Computed values

Formula	Space group	System	Theory	Remark	Result
interstitial Co in amorphous Si3N4	-	charge 0, mean over cells' lowest sites	r2SCAN meta-GGA	this method missed its lab check; a learned potential made the glass; the guest binds to a flaw of the glass in some cells	shortest Co–X distance (X = any atom) 1.96 Å
underdense amorphous InGaZnO4 of density 5.53 g/cm³	-	In atom (with a share of the trapped electrons; neighbours O at 2.08, 2.18 and 2.18 Å; nearest metal In at 2.87 Å; 2.18 Å from the defect) at an O vacancy (charge 0; the missing O was bonded to 3 In and 1 Ga; nearest metals In at 2.2 Å, Ga at 2.2 Å, In at 2.4 Å, In at 2.8 Å and In at 3.0 Å)	LAK on r2SCAN geometries	such values missed their lab check, which had only other elements; a learned potential made the glass	¹¹⁵In quadrupole coupling C_Q (eQV_zz/h) -327 MHz; quadrupole asymmetry parameter η 0.28
gas-phase reaction In(OtBu)3 + H2S → In(OtBu)2(SH) + tBuOH	-	-	transition-state theory on r2SCAN-D4//PBE0-D3(BJ)	not checked against measurements; the saddle lies below the separated products; the reactants first form a complex; the barrier from the reactants' complex may be much higher	lg(k′/s⁻¹) at 400 °C and 100 Pa coreactant partial pressure, pseudo-first-order 6.2
amorphous SiO2 surface bearing 4.1 OH groups per nm²	-	reaction O-H* + MoO2Cl2 → O-MoO2Cl* + HCl at a full inhibitor layer of ethanol (bound by EtOH + OH* → C2H5O* + H2O; 3.4 per nm²), 1.45 nm² cell, gas at 10 Pa	transition-state theory on r2SCAN+rVV10	not checked against measurements; one patch of a glass that a learned potential made; the slab has a lower form; with estimated vibrations	log₁₀ of the Arrhenius prefactor for the surface reaction starting from the adsorbed state, in s⁻¹, at 400 °C 11.6; log10 of the forward rate constant from the adsorbed state (s⁻¹) at 400 °C 3.7
In(NMe2)3 adsorbed on bare bixbyite In2O3(111)	-	coverage 0.56 per nm², intact	r2SCAN+rVV10	-	net charge of the adsorbed species by Bader partitioning 0.20 e; vacuum level shift upon adsorption -0.89 eV
In-Ga-O in the amorphous phase (In:Ga at. ratio 1:1)	-	Ga atom (bonded to 5 O; 3.87 Å from the defect) at an O vacancy holding two H (charge 0; as two H on metals; the missing O was bonded to 1 In and 2 Ga; nearest metals Ga at 1.9 Å, Ga at 2.0 Å, In at 2.2 Å, In at 3.2 Å and Ga at 3.2 Å)	LAK on r2SCAN geometries	such values missed their lab check; a learned potential made the glass	C_Q(⁷¹Ga) 33.5 MHz
[Mn(H2O)6]²⁺ + C3H4N2 ⇌ [Mn(C3H4N2)(H2O)5]²⁺ + H2O in water	-	ligand, in any protonation state: imidazole	PBE0-D3(BJ)/SMD//B3LYP-D4 with 12 explicit outer waters	the same calculation in ωB97M-V/SMD missed its lab check; the method's mean absolute error on like measurements is 2.2 log units	lg K for complex formation at 25 °C 2.2
vapor-phase elimination of atomic I from BHI2 to give BHI	-	-	CCSD(T)//ωB97X-D3(BJ)	not checked against measurements	BDE(0 K) 3.46 eV
sinoite (Si2ON2)	-	substitutional K impurity at the Si site	HSE06 hybrid DFT	-	shortest K–O separation, defect charge -2 2.32 Å; displacement of K from the lattice site in charge state -2 2.19 Å; shortest K–O separation, defect charge -3 2.31 Å; displacement of K from the lattice site in charge state -3 2.12 Å
gas-phase reaction SiEt(NMe2)3 → SiEt(NMe2)2 + NMe2	-	-	a collision-limit estimate on r2SCAN-D4//PBE0-D3(BJ)	not checked against measurements	log10(k∞,max/s⁻¹) at 200 °C -19.9; log10(k∞,max/s⁻¹) at 300 °C -12.9; log10(k∞,max/s⁻¹) at 400 °C -8.0
iPrOH adsorbed on hydroxylated hexagonal La2O3(0001), with 10.0 OH per nm²	-	coverage 0.83 per nm², intact	r2SCAN+rVV10	one of several forms of this termination; the surface is metastable, as it has a lower form	net charge of the adsorbed species by Bader partitioning -0.07 e; vacuum level shift upon adsorption -0.01 eV
dissociative electron attachment to gas-phase SeO2Cl2 yielding Cl⁻ and SeO2Cl	-	-	CCSD(T)//ωB97X-D3(BJ)	not checked against measurements	thermodynamic threshold (T = 0 K) -1.47 eV
AlNi	#221	step running parallel to [010] on Al-terminated (100) terraces, unreconstructed, one layer high, from the vicinal (301) surface with terraces 8.6 Å wide, lowest-energy edge termination in PBEsol at midway chemical potentials, whose least coordinated atom is Al with 8 neighbours, with 0.5 fewer Al atoms per period than the crystal and its terraces would have	RPBE on rescaled PBEsol geometries	such dipoles came out smaller than the few measured ones	electric dipole moment of one repeat length of step (positive for work function change ΔΦ < 0) -0.161 D
the gas-phase dissociative ionization e⁻ + GaMe2(CH2Ph) → GaMe(CH2Ph)⁺ + CH3 + 2 e⁻	-	-	B2GP-PLYP-D3(BJ)//ωB97X-D3(BJ)	not checked against measurements	thermodynamic threshold (T = 0 K) 8.88 eV
Al6Re	Cmcm	interstitial Re	r2SCAN + dilute-defect thermodynamics	not checked against measurements; a host atom left its site as it relaxed; may depend on the cell's size	E_f,eff (low T, stoichiometric composition) 2.70 eV
amorphous In-Ga-Zn oxide (In:Ga:Zn = 1:1:2)	-	Ga atom (bonded to 4 O at 1.80 to 1.88 Å), defect-free, quenched sample 4	HSE06 on r2SCAN geometries	such values missed their lab check; a learned potential made the glass	C_Q(⁷¹Ga) -14.5 MHz
the aqueous oxidation of the Ge-Ge bond of GeH(GeH3)(SiH3)-GeH3 (a cluster model of SiGe) by HO2⁻	-	3 further explicit waters, etchant at 1 mol/L, one-step oxidation	r2SCAN-D4/SMD//B3LYP-D4	this method missed its lab check; ωB97M-V's barriers for Ge and SiGe are far above those from measured etch rates	Gibbs energy of activation at 25 °C taken as the largest increase from the reactants or any preceding minimum 78.5 kJ mol⁻¹; per-bond log10 TST rate (rate in s⁻¹) for 1 M etchant at T = 25 °C -1.0
amorphous HfO2 surface bearing 6.7 OH groups per nm²	-	reaction C6H5S* + H2O → PhSH + OH* at a full inhibitor layer of benzenethiol (bound by PhSH + OH* → C6H5S* + H2O; 4.2 per nm²), 1.19 nm² cell, gas at 10 Pa	transition-state theory on rev-vdW-DF2//r2SCAN+rVV10	r2SCAN+rVV10 missed its lab check on layers' densities and losses; one patch of a glass that a learned potential made; with estimated vibrations	Ea,des of the gaseous product at 250 °C (Arrhenius) 0.63 eV; log10 k_des (k_des in s⁻¹) for the gaseous product at 250 °C 10.8
regular Si-Si bond with added H and NH2 near the interface of SiO2 on Si(001) (model 2)	-	1.9 Å into the Si from interface 1	r2SCAN meta-GGA	one site in one model; a lower structure may be missing; not checked against measurements	binding energy (positive if bound) relative to a free H atom and a free NH2 radical (charge 0 before and after) 4.79 eV; binding energy (positive if bound) relative to a free H atom and a free NH2 radical (Fermi level at the VBM of Si) 4.79 eV; binding energy (positive if bound) relative to a free H atom and a free NH2 radical (Fermi level at mid-gap of Si) 4.79 eV; binding energy (positive if bound) relative to a free H atom and a free NH2 radical (Fermi level at the CBM of Si) 4.79 eV
O at the coincidence interface of Mo(110) with Ru(0001)	-	one solute atom per 1.05 nm², matched at 15:16 surface cells, rotated by 24.7°, Ru strained by 3% and 0.9%	RPBE	the same calculation in r2SCAN missed its lab check; an idealized interface, with no sites tried inside the Ru	change in ideal work of separation per segregant atom, Rice-Wang thermodynamic model, segregant on the Mo fracture surface (negative if embrittling) -3.14 eV
gas-phase abstraction Ir(acac)(cod) + OH → Ir(cyclo[CH2CH2CHCHCH2CHCHCH])(acac) + H2O	-	acac: acetylacetonate, cod: 1,5-cyclooctadiene	transition-state theory with Eckart tunneling on ωB97M-V//ωB97X-D3(BJ)	not checked against measurements; overstated, as the saddle lies below the reactants	log₁₀ of the rate coefficient in cm³ molecule⁻¹ s⁻¹ at 100 °C in the high-pressure limit -11.2; log₁₀ of the rate coefficient in cm³ molecule⁻¹ s⁻¹ at 200 °C in the high-pressure limit -11.6; log₁₀ of the rate coefficient in cm³ molecule⁻¹ s⁻¹ at 300 °C in the high-pressure limit -11.8; log₁₀ of the rate coefficient in cm³ molecule⁻¹ s⁻¹ at 400 °C in the high-pressure limit -11.9
polar orthorhombic (Pca21) ZrO2 with Sc on 6.25% of the cation sites and compensating vacancies on 1.56% of the O sites	-	stress-free, one quasi-random Zr30Sc2O63 cell, uniform polarization reversal through the tetragonal structure	DFT-LDA	not checked against measurements	ferroelectric switching barrier 25.2 meV per formula unit; ΔE between final and initial polarization states, E_final − E_initial, with dopants kept on their original sites 3.9 meV per formula unit; spontaneous polarization Ps (half the switched charge along c) 52.0 μC cm⁻²
BN	#216	Fe in an interstitial position, charge +2, no free-carrier scattering	r2SCAN + T-matrix and Boltzmann transport	this method missed its lab check on dopants that give free carriers; the defect's scattering is probably a little low; rough, as a distortion around the defect is nearly unstable	critical defect concentration for a 10% drop in κL at room temperature 1.7e+18 cm^-3; critical defect concentration for a 50% drop in κL at room temperature 2.4e+19 cm^-3
gas-phase reaction TiCl3(NHEt) → TiCl3(NH2) + C2H4	-	-	transition-state theory on ωB97M-V//PBE0-D3(BJ)	not checked against measurements	log10 of the first-order rate coefficient at the high-pressure limit, in s⁻¹, at 200 °C -19.8; log10 of the first-order rate coefficient at the high-pressure limit, in s⁻¹, at 300 °C -13.9; log10 of the first-order rate coefficient at the high-pressure limit, in s⁻¹, at 400 °C -9.7